Calculated properties

1. Ti3Co4Cu (P4/mmm): DFT (r2SCAN) formation energy -0.27 eV per atom
2. ScAl(BO3)2 (R-3): DFT (r2SCAN) formation energy -3.12 eV per atom
3. TlAs$_3$O$_8$ (P-3, No. 147): HSEsol formation energy -1.21 eV per atom
4. Cd$_4$GeS$_6$ (Cc, No. 9): DFT (r2SCAN) formation energy -0.70 eV per atom